According to r2SCAN molecular dynamics, the recoil ejection of S from the surface of reconstructed bare m-HfO₂ (001) doped with S on O sites (0.9 nm⁻²) (kick along the outward normal to the S atom, which has 3 S-Hf bonds to the surface and is outermost, 1.06 nm² cell at 0 K, one trajectory after a recoil of 8.566 eV) has a rise of the S (at 7.62 fs) of 0.54 Å, a rise of the S (at 15.91 fs) of 1.07 Å, a rise of the S (at 23.9 fs) of 1.51 Å, a rise of the S (at 35.81 fs) of 2.04 Å, a rise of the S (at 51.76 fs) of 2.55 Å and a rise of the S (at 69.76 fs) of 3.02 Å.